Calculated properties

We ran r2SCAN on a Zn atom (bonded to 4 O; 3.77 Å from the defect) at interstitial H (charge +1; as a hydroxyl; nearest metals Ga at 2.5 Å, Zn at 2.5 Å, Zn at 2.8 Å, Ga at 3.0 Å and Zn at 3.3 Å) in a-Ga-Zn-O (cation ratio Ga:Zn = 1:2) (remark: such values missed their lab check; a learned potential made the glass; includes a lasting rearrangement of the glass) and found that its C_Q (e²qQ/h) of ⁶⁷Zn is 28.4 MHz and its quadrupolar asymmetry parameter ηQ is 0.48.

When Au on Ga's site in wurtzite GaN (P63mc) (charge -2, no free-carrier scattering, 1e20 defects/cm³, averaged over directions) is calculated with r2SCAN + T-matrix and Boltzmann transport (remark: this method missed its lab check on dopants that give free carriers; the defect's scattering is probably a little low), the relative decrease in lattice thermal conductivity κL at 300 K is 71 % and the increase in thermal resistivity at 300 K is 10 m K/kW.

We ran ωB97X-D3(BJ) on TS(Mo(CH2CHCHCH2)2 + Si2H6 → Mo(CH2CHCHCH2)2(SiH3)2, gas-phase oxidative addition) (triplet path) and found that its absolute value of the imaginary frequency is 740 cm-1, its Mo···H separation in the additional bonding contact between the reactants is 2.35 Å, its MBO(Mo–H) for the additional bond between reactants 1 and 2 is 0.14, its Hirshfeld group charge Q of the atoms originating from the first reactant is 0.15 e and its sum of atomic spin populations over the first reactant is 1.51.

We ran r2SCAN on r2SCAN+rVV10 geometries on a free-standing (011) film of 8 cation layers cut from polar orthorhombic (Pca21) ZrO2 (polar axis c, with 3 H2O taken up on each face and 1 × (H⁺ taken off on the positive face and H⁺ added on the negative face) per 38 Å² cell) (remark: not checked against measurements; some molecules are loosely bound and turn easily; sensitive to the arrangement of H) and found that its electron potential energy in vacuum outside the positive polar surface minus that outside the negative one is -0.72 eV.